When the reaction O-H* + Ru(EtCp)2 → O-Ru(EtCp)* + EtCpH (Ru(EtCp)2 = bis(ethylcyclopentadienyl)ruthenium) at a full inhibitor layer of hexamethyldisilazane (bound by SiMe3(NHSiMe3) + H* → SiC3H9* + SiC3H11N; 2.8 per nm²), less one molecule per cell, on amorphous SiO2 with 4.1 OH/nm² (1.45 nm² cell, gas at 10 Pa) is calculated with transition-state theory on r²SCAN+rVV10 (remark: not checked against measurements; one patch of a glass that a learned potential made; the slab has a lower form; with estimated vibrations), the decadic logarithm of the rate constant for release of the gaseous product from the surface in s⁻¹ at 250 °C is 6.4 and the decadic logarithm of the reaction probability per incident molecule at 250 °C is -23.0.